substitutional hafnium (Hf_In) near the interface in an amorphous HfO<sub>2</sub>-on-In<sub>2</sub>O<sub>3</sub> stack, both layers amorphous, 6.6 Å into the amorphous In2O3 from interface 1, at a site bonded to 6 O | TASK (remark: one site in one model; shallow levels aren't counted) | equilibrium charge state over the entire bandgap of amorphous In<sub>2</sub>O<sub>3</sub> 1 e